First-principles data

Formula, Case, Method, Remark, Result
H2(ads) → 2 H(ads) on Mo(110) with 6.2 preadsorbed Br atoms per nm², supercell area of 1.12 nm², harmonic transition-state theory on r²SCAN+rVV10//rev-vdW-DF2, the same calculation in rev-vdW-DF2 missed its lab check on clean surfaces' barriers, "log10 of the forward rate constant in s⁻¹ (200 °C) 13.0; log10 of the forward rate constant in s⁻¹ (300 °C) 13.0; log10 of the forward rate constant in s⁻¹ (400 °C) 13.0; log10 of the backward rate constant in s⁻¹ (300 °C, per site at unit coverages) 4.1; log10 of the reaction probability per collision from the gas (300 °C, if the layer doesn't block it) 0.0"
reaction Ru(C6H6)(tmm)* + O* → Ru(cyclo[CCHCHCHCHCH])(tmm)* + OH* on Ru(0001), tmm: trimethylenemethane, harmonic transition-state theory on optB88-vdW//rev-vdW-DF2, the same calculation in rev-vdW-DF2 missed its lab check on barriers, "log10 of the forward rate constant in s⁻¹ (200 °C, per site at unit coverages) -3.2; log10 of the forward rate constant in s⁻¹ (300 °C, per site at unit coverages) -0.4; log10 of the forward rate constant in s⁻¹ (400 °C, per site at unit coverages) 1.5; log10 of the backward rate constant in s⁻¹ (300 °C, per site at unit coverages) -19.7"
surface step CH2C(O)CHCHCHC* + O* → CH2C(O)CCHCHC* + OH* on the (211) face of rhodium, -, harmonic transition-state theory on r²SCAN+rVV10//rev-vdW-DF2, the same calculation in rev-vdW-DF2 missed its lab check on barriers; the slab's lower magnetic state isn't used, "log10 of the forward rate constant in s⁻¹ (200 °C, per site at unit coverages) 2.1; log10 of the forward rate constant in s⁻¹ (300 °C, per site at unit coverages) 4.0; log10 of the forward rate constant in s⁻¹ (400 °C, per site at unit coverages) 5.3; log10 of the backward rate constant in s⁻¹ (300 °C, per site at unit coverages) 0.0"